Task: estimate the DFT-r2SCAN result for La2SnS5 [Pbam, no. 55] (at 600 K).
Answer: ω at 50% κ_ph accumulation 60 cm^-1 and ω at 90% κ_ph accumulation 159 cm^-1

Task: estimate the DFT-HSE06 result for KClO3 [Pnma].
Answer: ε_inf 2.19, optical refractive index 1.48, birefringence magnitude 0.076, reflectance R (hν < E_g) 0.037 and α_el 5.77 Å³ per formula unit
Measurements on KClO3 (P21/m) find a size of the birefringence of 0.115 (at 589 nm). Measurements on KClO3 (monoclinic, P21/m) find a refractive index of 1.409 (at 589 nm, lower of two listed indices).

Task: estimate the r2SCAN+SOC result for conduction electrons in BaAgNbS4 [P21/m, no. 11].
Answer: peak τ-scaled power factor σS²/τ at 300 K 16 ×10¹⁰ W/(m K² s), peak τ-scaled power factor σS²/τ at 600 K 24 ×10¹⁰ W/(m K² s) and peak τ-scaled power factor σS²/τ at 900 K 26 ×10¹⁰ W/(m K² s)

Q: What does DFT-r2SCAN give for BaAu [Pnma, no. 62]?
A: The phonon energy ħω below which 50% of the resistivity ρ(77 K) arises is 6.3 meV.

Q: What does DFT-r2SCAN give for indium orthophosphate [I41/amd, no. 141] (at 300 K)?
A: The third- to second-order force ratio F_3/F_2 in percent at classical thermal displacements is 12, the four-phonon percentage of the total scattering rate of heat-carrying phonons is 7 and the coherence contribution to lattice thermal conductivity in percent is 6.

Task: estimate the HSE06+SOC result for hole carriers in Ba4YSbO8 [Cmmm, no. 65] (remark: The holes are so heavy that they may hop rather than move in bands, which the calculation assumes).
Answer: absolute Seebeck coefficient S(T = 900 K) at doping level N = 1e+18 cm⁻³ 843 μV/K, absolute Seebeck coefficient S(T = 900 K) at doping level N = 1e+19 cm⁻³ 645 μV/K, absolute Seebeck coefficient S(T = 900 K) at doping level N = 1e+20 cm⁻³ 447 μV/K and absolute Seebeck coefficient S(T = 900 K) at doping level N = 1e+21 cm⁻³ 257 μV/K

Task: estimate the r2SCAN+rVV10 result for NdTeCl [P4/nmm, no. 129].
Answer: phonon cutoff frequency 275 cm^-1, average phonon frequency ⟨ω⟩ 133 cm^-1, Debye temperature from the first moment of the phonon density of states 255 K, largest phonon DOS gap 0 cm^-1, zero-point energy 24.7 meV per atom and c_v at 298 K 0.234 J g⁻¹ K⁻¹

Q: What does HSE06+SOC give for holes in TiFe [Pm-3m]?
A: The absolute Seebeck coefficient S(T = 300 K) at doping level N = 1e+18 cm⁻³ is 2 μV/K, the absolute Seebeck coefficient S(T = 300 K) at doping level N = 1e+19 cm⁻³ is 2 μV/K, the absolute Seebeck coefficient S(T = 300 K) at doping level N = 1e+20 cm⁻³ is 2 μV/K and the absolute Seebeck coefficient S(T = 300 K) at doping level N = 1e+21 cm⁻³ is 3 μV/K.

Q: What does DFT-r2SCAN give for SrCaTi2O6 [Pmc21, no. 26] (remark: signs depend on the cell's orientation)?
A: The second harmonic generation (SHG) coefficient d33 is -14.9 pm/V, the second harmonic generation (SHG) coefficient d31 is -6.06 pm/V and the second harmonic generation (SHG) coefficient d32 is -5.78 pm/V.

Task: estimate the r2SCAN+rVV10 and r2SCAN result for CdZn4Te4Se [Imm2].
Answer: electron Fröhlich parameter α_e 0.273, E_b (electron polaron) 6.9 meV, conduction-band polaron mass 0.12 m₀, hole Fröhlich parameter α_h 0.543, polaron binding energy E_p (holes) 14 meV and average LO phonon energy 25 meV

Task: estimate the r2SCAN+SOC result for conduction electrons in erbium oxyselenide [P-3m1, no. 164].
Answer: absolute Seebeck coefficient S(T = 300 K) at doping level N = 1e+18 cm⁻³ -496 μV/K, absolute Seebeck coefficient S(T = 300 K) at doping level N = 1e+19 cm⁻³ -300 μV/K, absolute Seebeck coefficient S(T = 300 K) at doping level N = 1e+20 cm⁻³ -130 μV/K and absolute Seebeck coefficient S(T = 300 K) at doping level N = 1e+21 cm⁻³ -38 μV/K

Task: estimate the DFT-r2SCAN result for MgRh2SnO6 [R3, no. 146] (at 600 K).
Answer: lattice thermal conductivity along the a axis within a single 100 nm grain 6.3 W/m·K, single-grain lattice thermal conductivity κ_l (b axis, 100 nm grain) 6.3 W/m·K and c-axis lattice thermal conductivity of a single 100 nm grain 6.6 W/m·K

Task: estimate the HSE06+SOC result for conduction electrons in Y2TeS2 [Immm, no. 71].
Answer: peak τ-scaled power factor σS²/τ at 300 K 13 ×10¹⁰ W/(m K² s), peak τ-scaled power factor σS²/τ at 600 K 39 ×10¹⁰ W/(m K² s) and peak τ-scaled power factor σS²/τ at 900 K 67 ×10¹⁰ W/(m K² s)

Q: What does r2SCAN+SOC give for Ca4BiSbO [I4mm] (remark: The undoped crystal's own electrons and holes change the coefficient by 10 μV/K or more up to 10¹⁸ per cm³ at 900 K, and the second set's often at heavier doping and lower temperature too. Those values hang on the gap, and on giving electrons and holes the same relaxation time. r2SCAN usually makes a gap too narrow. HSE06 gives these bands a gap of 1.09 eV)?
A: The intrinsic carrier conc. (T = 600 K) is 4.7e+15 cm⁻³ and the intrinsic carrier conc. (T = 900 K) is 1.6e+17 cm⁻³.

Q: What does r2SCAN and HSE06 give for Sc3CrS6 [R-3, no. 148]?
A: The ε(0) is 16.9.

Q: What does DFT-r2SCAN give for V2O2(CN2) [P-3m1, no. 164]?
A: The phonon cutoff frequency is 2230 cm^-1, the highest zone-center longitudinal optical phonon frequency is 2227 cm^-1, the average phonon frequency ⟨ω⟩ is 517 cm^-1, the Debye temperature from the first moment of the phonon density of states is 991 K, the largest phonon DOS gap is 691 cm^-1 and the zero-point energy is 96.1 meV per atom.

Q: What does r2SCAN+rVV10 give for AgHgSI [Pmma, no. 51]?
A: The c_v at 298 K is 0.204 J g⁻¹ K⁻¹.

Q: What does r2SCAN+U and HSE06 give for NiMnP2O7 [C2]?
A: The stiffness coefficient c11 is 243 GPa, the stiffness coefficient c12 is 72.3 GPa, the stiffness coefficient c13 is 101 GPa, the stiffness coefficient c22 is 211 GPa, the stiffness coefficient c23 is 120 GPa and the stiffness coefficient c33 is 214 GPa.

Task: estimate the DFT-r2SCAN result for chalcopyrite silver aluminum disulfide [I-42d, no. 122].
Answer: ε_inf 5.26, phonon contribution to the static permittivity 2.35, optical refractive index 2.29, birefringence magnitude 0.075, reflectance R (hν < E_g) 0.154 and α_el 11.9 Å³ per formula unit
When it is measured, the refractive index is 2.3 (chalcopyrite).

Q: What does DFT-HSE06 give for the inner-shell 3d5/2 electrons of Y atoms in double perovskite barium yttrium niobate?
A: The E_B measured from E_VBM is 152.71 eV.

Q: What does r2SCAN+rVV10 give for TlSmSe2 [R-3m, no. 166]?
A: The one-dimensional rms displacement of Tl atoms at 0 K is 0.045 angstrom, the one-dimensional rms displacement of Sm atoms at 0 K is 0.037 angstrom and the one-dimensional rms displacement of Se atoms at 0 K is 0.044 angstrom.

Q: What does r2SCAN+SOC give for hole carriers in lanthanum orthoantimonate [P21/c, no. 14]?
A: The absolute Seebeck coefficient S(T = 300 K) at doping level N = 1e+18 cm⁻³ is 617 μV/K, the absolute Seebeck coefficient S(T = 300 K) at doping level N = 1e+19 cm⁻³ is 421 μV/K, the absolute Seebeck coefficient S(T = 300 K) at doping level N = 1e+20 cm⁻³ is 241 μV/K and the absolute Seebeck coefficient S(T = 300 K) at doping level N = 1e+21 cm⁻³ is 123 μV/K.

Q: What does DFT-r2SCAN give for β-zinc orthoarsenite?
A: The first moment of the normalized zinc partial phonon density of states is 183 cm^-1, the first moment of the normalized arsenic partial phonon density of states is 241 cm^-1 and the first moment of the normalized oxygen partial phonon density of states is 444 cm^-1.

Task: estimate the r2SCAN+SOC result for conduction electrons in La2ScSbO7 [Imma, no. 74].
Answer: absolute Seebeck coefficient S(T = 900 K) at doping level N = 1e+18 cm⁻³ -578 μV/K, absolute Seebeck coefficient S(T = 900 K) at doping level N = 1e+19 cm⁻³ -380 μV/K, absolute Seebeck coefficient S(T = 900 K) at doping level N = 1e+20 cm⁻³ -193 μV/K and absolute Seebeck coefficient S(T = 900 K) at doping level N = 1e+21 cm⁻³ -55 μV/K